Computed values

Compound, Space group, System, Theory, Remark, "Log10 of the equilibrium pairing constant (the pairs' concentration over the product of the lone atoms', all per host atom, in dilute solution at 100 °C)", "Log10 of the equilibrium pairing constant (the pairs' concentration over the product of the lone atoms', all per host atom, in dilute solution at 400 °C)"
hexagonal Ru, "P6_3/mmc, no. 194", "substitutional-interstitial Al-B pair (Al on the Ru site), 96-site supercell", PBEsol on rescaled r²SCAN geometries, "not checked against measurements; the interaction reaches far, so further shells and periodic images may matter; only an order of magnitude, with no vibrational entropy", 2.7, 2.0
cubic Mo, "Im-3m, no. 229", "substitutional-interstitial Ru-N pair (Ru on the Mo site), 108-site supercell", RPBE on rescaled r²SCAN geometries, "not checked against measurements; the interaction reaches far, so further shells and periodic images may matter; only an order of magnitude, with no vibrational entropy", 3.2, 2.1